First-principles data

AM05 gives a neutral Mg-on-Cd antisite (next to 3 S and 1 Se) in MgCd4S3Se2 (space group P1) (30-atom cell, from the pure elements) (remark: doubtful: it includes the strain energy of another functional's geometry) a formation enthalpy of -1.45 eV. BEEF-vdW predicts that a neutral Pd vacancy (site 1 of 3) in Fe4PtPd3 (space group Cmmm) (32-atom cell, from the pure elements) (remark: doubtful: it includes the strain energy of another functional's geometry) has a formation enthalpy of 1.91 eV. r2SCAN+SOC gives a neutral missing Ag atom in BaSrPdAg (space group F-43m, No. 216) (32-atom cell, chemical potentials of the pure elements) a formation enthalpy of 0.35 eV. GGA-PBEsol predicts that a neutral missing La atom in LaScPd2 (space group P4/mmm, No. 123) (32-atom cell, chemical potentials of the pure elements) has a formation enthalpy of 1.00 eV. PET-MAD-S 1.6 (machine-learned potential) gives a neutral Zn-on-Rh antisite (6-fold site) in SrRh2Zn2 (space group I4/mmm) (30-atom cell, from the pure elements) a formation enthalpy of -0.07 eV. r²SCAN gives a neutral missing Cs atom in CsCuCdSe2 (space group C2/m, No. 12) (30-atom cell, chemical potentials of the pure elements) a formation enthalpy of 3.35 eV. r²SCAN predicts that a neutral Pd antisite on the Mg site in MgPd4In3 (space group I4/mmm, No. 139) (32-atom cell, chemical potentials of the pure elements) has a formation enthalpy of 0.91 eV. r²SCAN predicts that a neutral Mo antisite on the vanadium site (site 1 of 2) in V2WMoS8 (space group P3m1, No. 156) (36-atom cell, chemical potentials of the pure elements) (remark: doubtful: it includes the strain energy of another functional's geometry) has a formation enthalpy of 0.54 eV. GGA-PBEsol gives a neutral missing Zn atom (site 1 of 2) in HfTiIr2Co2Zn2 (space group P-4m2, No. 115) (32-atom cell, chemical potentials of the pure elements) a formation enthalpy of 2.96 eV. r²SCAN gives a neutral missing Al atom in MgAu8Al2 (space group P-1, No. 2) (33-atom cell, chemical potentials of the pure elements) (remark: doubtful) a formation enthalpy of 1.53 eV. r²SCAN gives a neutral S vacancy in Y4Se3S (space group Pm-3m) (32-atom cell, from the pure elements) a formation enthalpy of 4.45 eV. BEEF-vdW gives a neutral B interstitial in ZrCoCu2 (space group I4/mmm) (36-atom cell, from the pure elements) (remark: doubtful: it includes the strain energy of another functional's geometry) a formation enthalpy of 1.01 eV.